| Crystal | Space group | Functional | Density of electronic states at εF [per eV per atom] |
|---|---|---|---|
| Zr₂TiRu₅B₂ | P4/mbm, tetragonal | r2SCAN | 0.53 |
| Sr₃FeTiO₇ | I4mm, tetragonal | r2SCAN+U | 0.058 |